{"compound": "Pd", "space_group": "Fm-3m, No. 225", "system": "under (111)[-1-12] shear, all other stress components relaxed", "method": "r²SCAN", "remark": "a lower, probably false magnetic state was set aside", "length of the most stretched Pd–Pd bond at 0% shear strain [Å]": 2.765, "length of the most stretched Pd–Pd bond at 1.4% shear strain [Å]": 2.773, "length of the most stretched Pd–Pd bond at 3.5% shear strain [Å]": 2.788, "length of the most stretched Pd–Pd bond at 7% shear strain [Å]": 2.818}